Computed values

We ran PBEsol on HSE06 geometries on a substitutional W impurity at the Hf site complexed with a substitutional Lu impurity at the Hf site in m-HfO₂ (charge 0, spin 1/2, about C1 symmetry, nucleus: Hf with 7 O at 2.04 to 2.23 Å, 3.41 Å from the atom with the most spin) and found that its net spin on the atom (in its Voronoi cell) is 0.008 electrons. We ran DD-PBE0 on HSE06 geometries on a substitutional Sc impurity at the Si site complexed with a substitutional F impurity at the C site in 4H-CSi (4H polytype, charge +1, spin 1/2, on the hexagonal site of C and the quasi-cubic site of Si, about Cs symmetry, nucleus: Si with 4 C at 1.87 to 1.90 Å, 2.89 Å from the atom with the most spin) and found that its net spin on the atom (in its Voronoi cell) is 0.029 electrons.